Relaxed structures from a DFT study of these cases:
- a layer of atomic N on the stepped Rh(211) surface; 5.6 N atoms/nm²
- subsurface interstitial N under the stepped Rh(211) surface
- inward diffusion of N at the stepped Rh(211) surface
- outward diffusion of N at the stepped Rh(211) surface
- the transition state for diffusion of N into the stepped Rh(211) surface

They can include metastable forms, forms that only their symmetry keeps from distorting, and reference structures, such as a clean host or a free molecule. Many lattices were held, and may come from another functional. Learned potentials proposed many of the starting structures, and made any amorphous part.

A slab (4 N and 56 Rh atoms), relaxed in rev-vdW-DF2 with the first 16 atoms held:
60
Lattice="8.5123 0 0 -1.7025 8.3403 0 0 0 23.6" pbc="T T F"
Rh 4.256 1.738 5.5
Rh 5.959 3.823 5.5
Rh -0.851 5.908 5.5
Rh 0.851 7.993 5.5
Rh 6.81 1.39 6.277
Rh 0 3.475 6.277
Rh 1.702 5.56 6.277
Rh 3.405 7.645 6.277
Rh 0.851 1.042 7.054
Rh 2.554 3.128 7.054
Rh 4.256 5.213 7.054
Rh 5.959 7.298 7.054
Rh 3.405 0.695 7.831
Rh 5.107 2.78 7.831
Rh 6.81 4.865 7.831
Rh 0 6.95 7.831
Rh 0.881 4.492 8.545
Rh 5.978 0.332 8.578
Rh 7.676 2.412 8.583
Rh 2.576 6.593 8.583
Rh 1.728 2.078 9.383
Rh 3.423 4.153 9.377
Rh 5.108 6.242 9.382
Rh -1.692 8.339 9.387
Rh 5.934 3.794 10.129
Rh -0.888 5.938 10.086
Rh 0.876 8.022 10.134
Rh 4.267 1.73 10.163
Rh 6.805 1.377 10.911
Rh 0.008 3.388 10.881
Rh 1.794 5.571 10.886
Rh 3.418 7.648 10.907
Rh 0.859 1.039 11.708
Rh 2.595 3.089 11.724
N -0.008 5.23 11.729
Rh 4.26 5.21 11.728
Rh 5.942 7.319 11.726
Rh 3.424 0.699 12.512
Rh 5.115 2.765 12.5
Rh 6.739 4.848 12.555
Rh 0.002 7.032 12.569
Rh 5.974 0.32 13.22
Rh 7.633 2.401 13.246
Rh 0.94 4.471 13.307
Rh 2.609 6.612 13.303
Rh 1.727 2.041 14.148
Rh 3.437 4.138 14.088
Rh 5.144 6.262 14.114
Rh -1.671 8.326 14.178
Rh 5.921 3.843 14.787
Rh 0.897 7.971 14.809
Rh 4.252 1.762 14.888
Rh -0.896 5.921 14.952
N 0.373 1.426 15.587
Rh 6.856 1.389 15.596
Rh 0.019 3.414 15.599
Rh 1.804 5.562 15.598
Rh 3.433 7.568 15.594
N 5.163 0.955 16.356
N 0.123 5.162 16.36

A slab (4 N and 56 Rh atoms), relaxed in rev-vdW-DF2 with the first 16 atoms held:
60
Lattice="8.5123 0 0 -1.7025 8.3403 0 0 0 23.6" pbc="T T F"
Rh 4.256 1.738 5.5
Rh 5.959 3.823 5.5
Rh -0.851 5.908 5.5
Rh 0.851 7.993 5.5
Rh 6.81 1.39 6.277
Rh 0 3.475 6.277
Rh 1.702 5.56 6.277
Rh 3.405 7.645 6.277
Rh 0.851 1.042 7.054
Rh 2.554 3.128 7.054
Rh 4.256 5.213 7.054
Rh 5.959 7.298 7.054
Rh 3.405 0.695 7.831
Rh 5.107 2.78 7.831
Rh 6.81 4.865 7.831
Rh 0 6.95 7.831
Rh 7.66 2.398 8.543
Rh 0.881 4.524 8.54
Rh 5.968 0.332 8.588
Rh 2.572 6.592 8.591
Rh 1.744 2.052 9.36
Rh 3.408 4.167 9.387
Rh 5.114 6.249 9.39
Rh -1.696 8.339 9.388
Rh 5.945 3.823 10.138
Rh 4.258 1.741 10.172
Rh -0.854 5.927 10.156
Rh 0.854 7.988 10.151
Rh 0.06 3.433 10.691
Rh 6.794 1.392 10.906
Rh 1.695 5.571 10.913
Rh 3.399 7.647 10.915
Rh 0.866 1.037 11.704
Rh 2.556 3.123 11.725
Rh 4.212 5.224 11.718
Rh 5.95 7.342 11.718
Rh 3.405 0.71 12.514
Rh 5.1 2.779 12.502
N -0.373 3.837 12.453
Rh 6.661 4.998 12.503
Rh 0.004 6.967 12.512
Rh 5.949 0.31 13.218
Rh 2.593 6.625 13.289
Rh 7.604 2.29 13.361
Rh 1.022 4.599 13.416
Rh 3.47 4.143 14.105
Rh 5.128 6.285 14.148
Rh 1.75 2.034 14.19
Rh -1.656 8.3 14.182
Rh 5.932 3.86 14.815
Rh 0.897 7.949 14.787
Rh 4.272 1.779 14.891
Rh -0.878 5.916 14.936
N 0.4 1.435 15.582
Rh 3.417 7.61 15.614
Rh 6.874 1.369 15.668
Rh 0.039 3.43 15.674
Rh 1.886 5.58 15.679
N 5.151 0.99 16.386
N 0.159 5.201 16.356
